{"compound": "trigonal ordered Cd0.5Zn0.5S0.5Se0.5", "space_group": "P3m1", "method": "PBE+D3(BJ)", "remark": "without LO-TO splitting", "highest optical phonon frequency at Γ [cm^-1]": 278}
{"compound": "orthorhombic InGa2As3 (indium gallium arsenide)", "space_group": "Imm2", "system": "+0.5% biaxial strain parallel to (010)", "method": "MACE-MPA-0 (machine-learned potential)", "remark": "without LO-TO splitting", "highest optical phonon frequency at Γ [cm^-1]": 242}
{"compound": "monoclinic ordered CdS0.25Se0.25Te0.5", "space_group": "Pm", "method": "Stillinger-Weber (force field)", "remark": "without LO-TO splitting", "highest optical phonon frequency at Γ [cm^-1]": 339}
{"compound": "FeCo6Pt7", "space_group": "P4/mmm", "method": "MACE-MPA-0 (machine-learned potential)", "remark": "without LO-TO splitting", "highest optical phonon frequency at Γ [cm^-1]": 238}
{"compound": "monoclinic ordered Sc0.25Ga0.25Al0.5N", "space_group": "Pm", "system": "+0.8% biaxial strain parallel to (001)", "method": "DFT (PBE)", "remark": "without LO-TO splitting", "highest optical phonon frequency at Γ [cm^-1]": 687}
{"compound": "monoclinic ordered Hf0.5Zr0.5GeO4", "space_group": "Pm", "method": "SevenNet-l3i5 (machine-learned potential)", "remark": "without LO-TO splitting", "highest optical phonon frequency at Γ [cm^-1]": 841}
{"compound": "rhombohedral BaPtZnGa intermetallic", "space_group": "R3m", "method": "PET-OMAD-S (machine-learned potential)", "remark": "without LO-TO splitting", "highest optical phonon frequency at Γ [cm^-1]": 200}
{"compound": "TaWReP3", "space_group": "Cm", "method": "PET-OMAD-S (machine-learned potential)", "remark": "without LO-TO splitting", "highest optical phonon frequency at Γ [cm^-1]": 433}
{"compound": "rhombohedral chromium(III) telluride (Cr2Te3)", "space_group": "R-3", "method": "DFT-LDA", "remark": "without LO-TO splitting", "highest optical phonon frequency at Γ [cm^-1]": 243}
{"compound": "orthorhombic FeMnB2 (iron manganese boride)", "space_group": "Amm2", "method": "SevenNet-0 (machine-learned potential)", "remark": "without LO-TO splitting", "highest optical phonon frequency at Γ [cm^-1]": 644}
{"compound": "rhombohedral Cs2Zn3ZrF12 (cesium zinc zirconium fluoride)", "space_group": "R-3m", "method": "PET-OMat-S (machine-learned potential)", "remark": "without LO-TO splitting", "highest optical phonon frequency at Γ [cm^-1]": 568}
{"compound": "hexagonal potassium phosphide (K3P)", "space_group": "P63/mmc", "method": "CHGNet 0.3.0+D3(BJ) (machine-learned potential)", "remark": "without LO-TO splitting", "highest optical phonon frequency at Γ [cm^-1]": 156}
{"compound": "tetragonal cadmium(II) chloride (CdCl2)", "space_group": "P-4m2", "method": "PBE+D3(BJ)", "remark": "without LO-TO splitting", "highest optical phonon frequency at Γ [cm^-1]": 237}
{"compound": "monoclinic CaHfAu8Sb4 (calcium hafnium gold antimonide)", "space_group": "C2/m", "method": "PET-OMAD-S (machine-learned potential)", "remark": "without LO-TO splitting", "highest optical phonon frequency at Γ [cm^-1]": 190}
{"compound": "cubic Co3Pt intermetallic", "space_group": "Pm-3m", "system": "under 5 GPa pressure", "method": "DFT (PBEsol)", "remark": "without LO-TO splitting", "highest optical phonon frequency at Γ [cm^-1]": 236}
{"compound": "Al4PAs3", "space_group": "Cm", "method": "DFT (PBE)", "remark": "without LO-TO splitting", "highest optical phonon frequency at Γ [cm^-1]": 401}